- La2IrAu in P21/m: DFT-r2SCAN mass density 10.69 g/cm^3, crystal binding energy relative to isolated atoms 5.49 eV per atom, DOS(EF) 0.592 per eV per atom